DFT results

DFT-r2SCAN run on AgMg2InS4 [Cm], (001) surface finished: surface energy per unit area = 0.51 J/m²
r²SCAN+rVV10 run on Sr2CdP2 [Cmc21], (001) surface (remark: may be polar) finished: surface energy per unit area = 0.95 J/m²
DFT (LDA) run on Hg2 S1 Se1(001) surface [P-4m2] finished: surface energy per unit area = 0.29 J/m²
DFT-r2SCAN run on Ta4BeAl [P4/mcc], (111) surface finished: surface energy per unit area = 2.98 J/m²
r²SCAN+rVV10 run on Au1 Ba8 Bi5(001) surface [I-4] finished: surface energy per unit area = 0.62 J/m²
DFT-r2SCAN run on ZnBe2S3 [Cc], (010) surface finished: surface energy per unit area = 0.63 J/m²
DFT-r2SCAN run on Cu1 Er2 Ge4 O12(121) surface [P-1] finished: surface energy per unit area = 0.97 J/m²
DFT-r2SCAN run on PbTaSe2 [P-6m2], (0001) surface finished: surface energy per unit area = 0.33 J/m²